HSE06 on r²SCAN geometries predicts that a Zn atom (bonded to 4 O; 3.95 Å from the defect) at an O vacancy (charge 0; the missing O was bonded to 2 In, 1 Ga and 1 Zn; nearest metals Zn at 1.5 Å, In at 1.9 Å, Ga at 2.1 Å, In at 3.0 Å and Ga at 3.6 Å) in amorphous phase of InGaZnO₄ (3 K/ps quench) (remark: such values missed their lab check; a learned potential made the glass; includes a lasting rearrangement of the glass) has a ⁶⁷Zn quadrupole coupling C_Q (eQV_zz/h) of -26.5 MHz.

DFT (r2SCAN) gives a Zn atom (bonded to 4 O; to 5 O without the defect; 2.66 Å from the defect) at an O vacancy (charge +2; the missing O was bonded to 2 In and 2 Zn; nearest metals Zn at 2.2 Å, Zn at 2.7 Å, In at 2.9 Å, Ga at 3.1 Å and Ga at 3.1 Å) in amorphous In-Ga-Zn oxide (In:Ga:Zn = 3:1:1) (remark: such values missed their lab check; a learned potential made the glass) a ⁶⁷Zn quadrupole coupling C_Q (eQV_zz/h) of 11.1 MHz and an asymmetry parameter η of the electric field gradient tensor of 0.49.

HSE06 on r²SCAN geometries predicts that a Zn atom (neighbours O at 1.92, 1.99 and 2.02 Å; H at 1.64 Å; nearest metal Zn at 2.90 Å; 1.64 Å from the defect) at interstitial H (charge -1; as H on metal; nearest metals Zn at 1.6 Å, Zn at 1.7 Å, Zn at 2.9 Å, Ga at 3.0 Å and Zn at 3.2 Å) in gallium zinc oxide (amorphous, 1 Ga per 2 Zn) (remark: such values missed their lab check; a learned potential made the glass; usually not the lowest form at this charge) has a ⁶⁷Zn quadrupole coupling C_Q (eQV_zz/h) of -17.8 MHz and an asymmetry parameter η of the electric field gradient tensor of 0.85.

r²SCAN with semicore states gives a Zn atom (bonded to 4 O at 1.92 to 2.05 Å) in a-InGaZnO (In:Ga:Zn = 1:2:1) (quenched structure 4, no defects) (remark: such values missed their lab check; a learned potential made the glass) a ⁶⁷Zn quadrupole coupling C_Q (eQV_zz/h) of -21.0 MHz.